Computed values

[r²SCAN] Hf3Sn2S8 in C2/m, monoclinic: elastic stiffness constant C46 = -0.8 GPa
[r²SCAN] Li2BaPH in Cmcm, orthorhombic: average Bader volume of Li = 3.6 Å³, average Bader volume of Ba = 27.4 Å³, average Bader volume of P = 40.4 Å³, average Bader volume of H = 13.9 Å³
[r²SCAN+U] BaCaTiF7 in P21/c, monoclinic: density-of-states mass of conduction electrons = 28 m_e, effective density of states for electrons at T = 300 K = 3.7e+21 cm⁻³, energy offset of the next same-spin conduction band = 0.00 eV, E_CBM(opposite spin) − E_CBM = 0.64 eV, hole density-of-states effective mass = 20 m_e, NV (300 K) = 2.2e+21 cm⁻³
[r²SCAN] Ag6Cl5F in C2/m, monoclinic: electron occupation of the 4d subshell per silver atom = 9.9, occupied Ag 4d band centre relative to the VBM = -2.15 eV, electron occupation of the 3p subshell per chlorine atom = 5.6, occupied Cl 3p band centre relative to the VBM = -3.46 eV, electron occupation of the 2p subshell per fluorine atom = 5.7, occupied F 2p band centre relative to the VBM = -3.89 eV
[r²SCAN] Cs(H2SeO3)(HSeO3) in P1, triclinic: r2SCAN band gap without spin-orbit coupling = 4.68 eV; vs measured: Cs(H2SeO3)(HSeO3) (P-1): optical gap = 4.77 eV (single crystal, 293 K, optical absorption edge)
[r²SCAN] Mg2Ag3Ga in P2/m, monoclinic: K0 = 74 GPa
[r²SCAN] VRh3 in P63/mmc, hexagonal: PDOS(EF) of vanadium 3d orbitals per eV per atom of V = 0.50, PDOS(EF) of rhodium 4d orbitals per eV per atom of Rh = 0.52
[r²SCAN] HfZr3N in Pm-3m, cubic (remark: metallic, and in good metals electrons carry most of the heat): electronic thermal conductivity from the Wiedemann–Franz law at 300 K = 24 W m-1 K-1, bulk-to-shear modulus ratio = 1.84, longitudinal sound velocity vL = 5.45 km/s, vt = 3.06 km/s, average sound velocity = 3.41 km/s, Debye temperature TD = 381 K, minimum lattice thermal conductivity = 0.91 W m-1 K-1